First-principles data

With rVV10, we obtain for Mn substituting for Sn in 4H-SnS2 [P63mc] (1 in 18) a net spin moment of the cell of 3 μB and a largest spin moment on one atom of 2.884 μB.
With r2SCAN+D3(BJ), we obtain for In substituting for Pt (next to 6 Se) in PtSeTe [C2/m] (8.33% In) a lattice constant a of 12.64 Å, a lattice constant b of 3.899 Å, a lattice constant c of 12.46 Å, a mean distance from the doped site to its 6 nearest neighbours of 2.722 Å and a change in volume per atom of 1.790 %.
Calculations on a (10-11)-oriented film of Pt2B (thickness ≈ 10 Å, Pd substituted for the outermost Pt) with GGA-PBEsol yield a work function of 5.09 eV.
Calculations on orthorhombic La2AlSi [Pmc2_1] with HSE yield a density of states within about 0.4 eV of the Fermi level of 0.712 states/eV per atom.